| compound | space group | system | theory | result |
|---|---|---|---|---|
| ordered Mg0.5Hg0.25Zn0.25Sb | P21 | temperature: 300 | r2SCAN | lattice thermal conductivity in its best direction at 300 K by the Boltzmann equation in r2SCAN 0.69 W/(m K); mean lattice thermal conductivity with one isotope of each element at 300 K by the Boltzmann equation in r2SCAN 0.64 W/(m K); share of the heat-carrying phonons' scattering that is by four-phonon collisions at 300 K by the Boltzmann equation in r2SCAN 16.2 %; free path beyond which half of the heat is carried at 300 K by the Boltzmann equation in r2SCAN 54.4 nm; lattice thermal conductivity along a at 300 K by the Boltzmann equation in r2SCAN 0.66 W/(m K); lattice thermal conductivity along b at 300 K by the Boltzmann equation in r2SCAN 0.63 W/(m K) |
| SrNd2Te4 | P2/m | - | r2SCAN+rVV10 | lattice thermal conductivity in its best direction at 300 K by the Boltzmann equation in r2SCAN 3.74 W/(m K) |